First-principles data

Calculations on monoclinic SnGeSi$_{2}$O$_{8}$ [P2/m, monoclinic] with r2SCAN yield a directionally averaged hole effective mass (harmonic mean) of 1.374 m_0.

With vdW-DF-cx, we obtain for tetragonal TiHf$_{3}$O$_{8}$ [I$\bar{4}$2m, tetragonal] a directionally averaged hole effective mass (harmonic mean) of 1.553 m_0.

Calculations on orthorhombic Al$_{2}$B$_{4}$N$_{3}$As$_{3}$ [Amm2, orthorhombic] with LAK yield a directionally averaged hole effective mass (harmonic mean) of 0.589 m_0.

With PBE+D3(BJ), we obtain for rhombohedral zinc metastannate [R32, rhombohedral] a directionally averaged hole effective mass (harmonic mean) of 1.718 m_0, a Hill shear modulus of 53.28 GPa, a Hill-averaged Young's modulus of 143.0 GPa, an elastic stiffness constant C$_{11}$ of 251.4 GPa and an elastic stiffness constant C$_{12}$ of 135.5 GPa.